rhombohedral Ga4Mn3(10-11) surface (space group #166), 10.6 Å thick layer by DFT-PBEsol -> work function 4.0 eV
orthorhombic In6Mg2Sr(100) surface (space group #71), 6.7 Å thick layer by DFT-r2SCAN (remark: doubtful: the cells may differ in a second way, such as a distortion that only some of them made, so their differences needn't come from the stated change) -> work function 3.6 eV
monoclinic In4Ni3(001) surface (space group #12), 9.8 Å thick layer by DFT-HSE06 -> work function 4.2 eV
trigonal Ir2Rh(0001) surface (space group #164), 6.6 Å thick layer by vdW-DF -> work function 5.0 eV
orthorhombic Ge2Si2Ti5W(100) surface (space group #65), 5.3 Å thick layer by HSEsol -> work function 3.9 eV
RhCo (space group P2/m), (001) surface, 18.9 Å film by DFT-r2SCAN (remark: doubtful) -> work function 5.0 eV
Ti2NbSn (space group Cmcm), (001) surface, 7.1 Å film by DFT-r2SCAN -> work function 4.3 eV
orthorhombic NiZr3(110) surface (space group #63), 12.3 Å thick layer by HSEsol -> work function 3.5 eV
RuAl2 (space group Fddd), (010) surface, 10.0 Å film by DFT-r2SCAN -> work function 4.8 eV
cubic GaIrRhZn(110) surface (space group #216), 4.2 Å thick layer by HSE12 -> work function 4.8 eV
triclinic As2Au3La(100) surface (space group #2), 8.4 Å thick layer by DFT-HSE06 -> work function 3.7 eV
trigonal C4HfSi2Ta(11-20) surface (space group #156), 4.9 Å thick layer by DFT-HSE06 -> work function 3.7 eV